First-principles data

ωB97M-V//r2SCAN+rVV10 run on methylated amorphous SiO2 (a model of SiOCH), with 2.8 Si-CH3 and 1.4 OH per nm², reaction O-H* + RuCpEt(CO)2 → O-RuEt(CO)2* + CpH (RuCpEt(CO)2 = dicarbonyl(cyclopentadienyl)(ethyl)ruthenium) at a full inhibitor layer of bis(dimethylamino)dimethylsilane (bound by SiMe2(NMe2)2 + H* → SiC4H12N* + C2H7N; 0.7 per nm²), 1.45 nm² cell (remark: not checked against measurements; one patch of a glass that a learned potential made; the slab may have a lower form) finished: ΔE‡ relative to the separated reactants = 1.40 eV, activation barrier from the adsorbed state = 2.15 eV, increase in TS energy caused by the inhibitor, relative to the uninhibited surface, each at its best site = 0.58 eV, ΔE, separated reactants → adsorbed products = 0.93 eV, overall reaction energy, separated reactants to separated products = 1.98 eV